We ran HSE06 on the V_O–V_O complex in alpha-quartz germanium dioxide (in its lowest form at each charge) (remark: the supercell may bias an open shell's anisotropy; not checked against measurements) and found that its lowest principal value of the elastic dipole (positive if it expands the crystal) (charge -1, Fermi level at the valence band top) is -3.7 eV, its middle principal value of the elastic dipole (positive if it expands the crystal) (charge -1, Fermi level at the valence band top) is -1.0 eV and its highest principal value of the elastic dipole (positive if it expands the crystal) (charge -1, Fermi level at the valence band top) is -0.6 eV.
We ran HSE06 on the O_N–Si_N complex in β-silicon nitride (P63/m) (in its lowest form at each charge) (remark: not checked against measurements) and found that its lowest principal value of the elastic dipole (positive if it expands the crystal) (charge 0) is 3.3 eV, its middle principal value of the elastic dipole (positive if it expands the crystal) (charge 0) is 21.3 eV and its highest principal value of the elastic dipole (positive if it expands the crystal) (charge 0) is 27.0 eV.
When V_Ge in zinc-blende GeSi (an ordered alloy, in its lowest form at each charge) is calculated with r2SCAN (remark: the same atoms are lower as another defect; the spin is unsure; not checked against measurements), the lowest principal value of the elastic dipole (positive if it expands the crystal) (charge 0) is -18.0 eV, the middle principal value of the elastic dipole (positive if it expands the crystal) (charge 0) is -18.0 eV and the highest principal value of the elastic dipole (positive if it expands the crystal) (charge 0) is 0.1 eV.
When N_O in anatase (titanium dioxide) (in its lowest form at each charge) is calculated with HSE06 (remark: not checked against measurements), the lowest principal value of the elastic dipole (positive if it expands the crystal) (charge -1, Fermi level at the valence band top) is 0.7 eV, the middle principal value of the elastic dipole (positive if it expands the crystal) (charge -1, Fermi level at the valence band top) is 2.9 eV and the highest principal value of the elastic dipole (positive if it expands the crystal) (charge -1, Fermi level at the valence band top) is 6.4 eV.
We ran r2SCAN on the V_C–V_C complex in zinc-blende silicon carbide (in its lowest form at each charge) (remark: not checked against measurements) and found that its lowest principal value of the elastic dipole (positive if it expands the crystal) (charge 0) is -25.6 eV, its middle principal value of the elastic dipole (positive if it expands the crystal) (charge 0) is 4.9 eV and its highest principal value of the elastic dipole (positive if it expands the crystal) (charge 0) is 13.2 eV.
When the P_Si–V_Si complex in fluorite-type nickel disilicide (in the lowest form on its migration path) is calculated with PBEsol (remark: not checked against measurements), the lowest principal value of the elastic dipole (positive if it expands the crystal) is -10.3 eV, the middle principal value of the elastic dipole (positive if it expands the crystal) is -9.4 eV and the highest principal value of the elastic dipole (positive if it expands the crystal) is -8.4 eV.
We ran DD-r²SCAN on the F_O–H_i complex in theta-alumina (in its lowest form at each charge) (remark: the pair may not be bound; not checked against measurements) and found that its lowest principal value of the elastic dipole (positive if it expands the crystal) (charge +2, Fermi level at the valence band top) is 0.0 eV, its middle principal value of the elastic dipole (positive if it expands the crystal) (charge +2, Fermi level at the valence band top) is 8.7 eV and its highest principal value of the elastic dipole (positive if it expands the crystal) (charge +2, Fermi level at the valence band top) is 9.3 eV.
When the Mg_Al–H_i complex in w-aluminum nitride (in its lowest form at each charge) is calculated with HSE06 (remark: not checked against measurements), the lowest principal value of the elastic dipole (positive if it expands the crystal) (charge +1, Fermi level at the valence band top) is 6.3 eV, the middle principal value of the elastic dipole (positive if it expands the crystal) (charge +1, Fermi level at the valence band top) is 10.3 eV and the highest principal value of the elastic dipole (positive if it expands the crystal) (charge +1, Fermi level at the valence band top) is 12.3 eV.